We ran PBEsol ΔSCF on r2SCAN+rVV10 geometries on an N atom (in a molecule with no bond to the surface; bonded to C and W; one of 2 alike) of intact adsorbed W(NtBu)2(NMe2)2 on hydroxylated α-Al2O3(0001) surface with 15.3 bridging OH groups per nm² (coverage 0.73 per nm²) (remark: its lab check passed, but had no case like this) and found that its binding energy Eb of the nitrogen 1s level with respect to the vacuum level of the surface without adsorbates (calibrated to one measured line) is 401.61 eV.
We ran r2SCAN+rVV10 on polar orthorhombic (Pca21) ZrO2 with La on 12.5% of the cation sites and W on 6.25% of the cation sites (stress-free, one quasi-random Zr26La4W2O64 cell, single domain, axis 1 the long one and 3 along the polarization as counted from fluorite) (remark: not checked against measurements) and found that its stiffness tensor element c11 is 279 GPa, its stiffness tensor element c22 is 326 GPa, its stiffness tensor element c33 is 326 GPa, its stiffness tensor element c23 is 124 GPa, its stiffness tensor element c13 is 94 GPa and its stiffness tensor element c12 is 117 GPa.
We ran RPBE ΔSCF on r2SCAN+rVV10 geometries on a Cl atom (bonded to 3 Ta of the surface) of the adsorbed product of the step BCl3 → BCl2* + Cl* on bare Ta(110) (coverage 0.81 per nm²) (remark: its lab check passed, but had no case like this; the product may have lower forms) and found that its EB(Cl 2p3/2) (EF = 0, calibrated to one experimental line) is 199.74 eV.
We ran hybrid DFT (HSE06) on the Au(Ge) defect in rutile GeO2 (space group No. 136) (charge -1, spin 1, about D2h symmetry, nucleus: O with 2 Ge at 1.81 Å and 1 Au at 2.07 Å, 2.07 Å from the atom with the most spin, mean of 2 alike) and found that its ¹⁷O HFC principal value Aii (lowest in magnitude) is -61.2 MHz, its principal component of A(¹⁷O) with the second-largest magnitude is -61.6 MHz, its principal component of A(¹⁷O) with the largest absolute value is -92.1 MHz and its core-polarisation term of the isotropic ¹⁷O HFCC is 7.27 MHz.
When the gas-phase dissociative electron attachment e⁻ + Zr(OMe)4(NCMe) → Zr(OMe)3(NCMe) + OCH3⁻ (NCMe: acetonitrile) is calculated with B2GP-PLYP-D3(BJ)//ωB97X-D3(BJ) (remark: not checked against measurements), the thermodynamic threshold energy at 0 K is 2.75 eV.
When the etch step (*N)2(*NH)SiF + CF4(g) → (*N)2SiF2 + *NH(CF3) (CF4 breaking the Si-N back bond (to *NH)) on (0001) face of beta-Si3N4 bearing 6.0 fluorine atoms and 6.0 NH groups per square nanometer (1.50 nm² cell) is calculated with HSE06-D3(BJ)//r2SCAN+rVV10 (remark: one edge is a state of the slab's back), the calculated energy gap Eg of the thin slab with its surface states prior to the reaction is 4.98 eV, the slab HOMO energy vs. vacuum before the reaction step is -6.93 eV, the slab conduction band minimum (CBM) including surface states, relative to vacuum, before reaction is -1.95 eV and the calculated band gap of the thin slab with adsorbed products, including surface states is 4.99 eV.
When the He(i) defect in bixbyite Y2O3 (in the lowest form on its migration path) is calculated with hybrid DFT (HSE06) (remark: not checked against measurements), the Ω_rel at q = 0 is 2.1 Å^3.
When the reaction Hf(hfac)3* + F* → Hf vacancy + HfF(hfac)3(g) at a top Hf atom (originally bonded to 6 F) on HfF4(-111) (1.78 nm² cell) is calculated with RPBE//r2SCAN+rVV10 (remark: not checked against measurements; a state may be metastable), the energy to desorb the etch product is -1.69 eV.